First-principles data

We ran MACE-MPA-0 (machine-learned potential) on Cu<sub>2</sub>GeHfO<sub>4</sub> (space group P-3m1, no. 164) and found that its lowest optical-branch frequency at the BZ center (negative for an imaginary mode) is -44.28 cm⁻¹.
We ran GGA-PBEsol on VPbS<sub>2</sub> (space group P6<sub>3</sub>/mmc, no. 194) (biaxial ε<sub>∥</sub> = -1%, (11-20) plane) (remark: doubtful) and found that its near-Fermi-level density of states (DOS, window half-width ≈ 0.2 eV) is 0.325 states/eV per atom.
When GaAl<sub>3</sub>O<sub>6</sub> (space group R3, no. 146) (biaxial ε<sub>∥</sub> = -1.5%, (11-20) plane) is calculated with GGA-PBEsol, the perpendicular strain ε<sub>⊥</sub> along the (11-20) normal is 0.970 %.
When GeSi4C5 (space group I-4m2) is calculated with vdW-DF-C09 (remark: doubtful), the electron effective mass is 0.30 m₀.